Calculated properties

formula, symmetry, theory, remark, relative total energy (P4/nmm phase taken as zero) [meV per atom]
TiCd, "Pm3̄m, #221", DFT-r2SCAN, -, 137.3
WS3, P-421m, SevenNet-l3i5 (machine-learned potential), doubtful: it includes the strain energy of another functional's geometry, -173.9
FeSe, "F4̄3m, #216", DFT (LDA), not the ground state; doubtful: it includes the strain energy of another functional's geometry, 389.4